At the MACE-MPA-0 (machine-learned potential) level, Nb2Pd3 in Immm (+3% uniaxial strain along [010], other dimensions held) shows an energy relative to the unstrained cell of 11.27 meV/atom and a uniaxial stress, positive in tension of 7.192 GPa. According to DFT (LDA), Cu2NiCo in P4/mmm has a density of states within about 0.4 eV of the Fermi level of 1.339 states/eV per atom, a spin polarisation near the Fermi level of -68.22 % and a largest spin moment on one atom of 1.473 μB. According to hybrid DFT (HSE06), Sr2P2O7 in C2/m has a calculated smallest direct gap of 7.018 eV. At the r²SCAN+SOC level, IrRhZnGa in F-43m shows a volume of 13.5 Å³ per atom.